[SevenNet-l3i5 (machine-learned potential)] WNbS4, 2D sheet: heat of formation = -0.92 eV atom⁻¹
[PBEsol] NiCoFe2 (Pmmm), (001)-plane biaxial strain: +2%: net spin moment = 1.53 Bohr magnetons per atom
[LDA] ordered Ge0.5Si0.5O2 (Cmmm), +1% uniaxial strain parallel to [100]: E_strained − E_unstrained = 1.234 meV/atom, stress along the uniaxial loading direction (positive for tension) = 5.078 GPa
[PBEsol] ordered NiGe0.5Si0.5 (P21/m): average DOS within approximately ±0.2 eV of the Fermi level = 0.314 states/eV per atom